Computed values

Formula  Symmetry  System  Functional  Remark  Result
ordered Cd0.5Zn0.5Se  P3m1  (11-20)-oriented surface, 8.1 Å film  r2SCAN+D4  doubtful: it includes the strain energy of another functional's geometry  E_surf 0.4 J/m^2
ordered Ge1.5Si1.5C  R3m  neutral germanium vacancy defect (next to 1 C), 32-atom cell  GFN1-xTB (tight binding)  -  near-Fermi-level density of states (DOS, window half-width ≈ 0.4 eV) 0.180 states/eV per atom
ordered NbAs0.5P0.5  Imm2  (010)-oriented surface, 8.6 Å film  PW91  -  near-Fermi-level density of states (DOS, window half-width ≈ 0.2 eV) 0.742 states/eV per atom
Fe4Ni  -  (001) film, about 7 Å thick, with W for the outermost Fe  GGA-PBEsol  -  magnetic moment 0.9 μ_B/atom